Compound  Symmetry  System  Method  εs (AMSET input)  Effective polar-optical-phonon (POP) energy [meV]
SnSiO3  R-3  -  phonons at Γ and the response to a field (r2SCAN+rVV10)  9.3  73
PbLu2Te4  P2/m  -  phonons at Γ and the response to a field (r2SCAN+rVV10)  26.0  15
rock-salt InN  Fm-3m  -  phonons at Γ and the response to a field (r2SCAN)  34.5  69
Th2Se5  Pbcn  temperature: 600, carriers: holes, doping: 19  phonons at Γ and the response to a field (r2SCAN+rVV10)  54.4  21
HgGa4As4Se  Imm2  temperature: 600, bands: hse06, carriers: electrons, doping: 19  phonons at Γ and the response to a field (r2SCAN+rVV10)  15.0  22
HgCd3Te4  P-43m  -  phonons at Γ and the response to a field (r2SCAN+rVV10)  13.2  13
ordered ZnSe0.25S0.75  Pmn2_1  -  phonons at Γ and the response to a field (r2SCAN+rVV10)  8.5  40
ordered SnSe0.5S0.5  Pmc2_1  temperature: 600, bands: hse06, carriers: electrons, doping: 19  phonons at Γ and the response to a field (r2SCAN+rVV10)  30.0  25